r2SCAN meta-GGA gives YHg$_{2}$ [P6/mmm, No. 191] a modulus of rigidity (G) of 34 GPa and a Young's modulus (Y) of 89 GPa.